Computed values

HSE06 predicts that cubic Cu7 Rh1 (Fm-3m, No. 225) has a min. optical phonon freq. at Γ (imag. as negative) of 101.8 cm-1.
rVV10 gives C16H12N8Se2 (P-1) a min. optical phonon freq. at Γ (imag. as negative) of 49.13 cm-1.
PET-MAD-S 1.6 (machine-learned potential) gives Ti3MoC3N (R3m) a min. optical phonon freq. at Γ (imag. as negative) of 107.8 cm-1.
PBEsol gives trigonal Sn2 Sr1 Te3 (P-3m1, No. 164) a min. optical phonon freq. at Γ (imag. as negative) of 49.88 cm-1.
PET-MAD-S 1.6 (machine-learned potential) gives orthorhombic Ga1 N3 Y2 (Amm2, No. 38) a min. optical phonon freq. at Γ (imag. as negative) of -261.0 cm-1.
PET-OMat-S (machine-learned potential) predicts that monoclinic F4 Ge1 Ni1 (C2/c, No. 15) has a min. optical phonon freq. at Γ (imag. as negative) of -115.7 cm-1.
MACE-MPA-0 (machine-learned potential) predicts that tetragonal Cu2 Hf1 Zn1 (P4/mmm, No. 123) has a min. optical phonon freq. at Γ (imag. as negative) of 81.46 cm-1.
MACE-MPA-0 (machine-learned potential) predicts that tetragonal Co1 Hf1 Sc1 Zn1 (P4mm, No. 99) has a min. optical phonon freq. at Γ (imag. as negative) of 97.80 cm-1.
PBEsol gives tetragonal Fe5 In1 Mn2 (I4/mmm, No. 139) a min. optical phonon freq. at Γ (imag. as negative) of 94.30 cm-1.
MACE-MPA-0 (machine-learned potential) predicts that tetragonal Ba7 Bi2 Ga1 O2 (I4/mmm, No. 139) has a min. optical phonon freq. at Γ (imag. as negative) of 24.31 cm-1.
PBEsol gives trigonal Sr1 Te3 Zn2 (P-3m1, No. 164) a min. optical phonon freq. at Γ (imag. as negative) of -64.69 cm-1, a R(589 nm) of 40.82 %, an index of refraction n for 589 nm light of 4.194, an extinction coefficient κ (λ = 589 nm) of 1.171, an index of refraction n for 193 nm light of 0.961 and an extinction coefficient κ (λ = 193 nm) of 1.921.
PET-OMat-S (machine-learned potential) predicts that Sc4GaC2Sb (P-6m2) has a min. optical phonon freq. at Γ (imag. as negative) of 67.28 cm-1.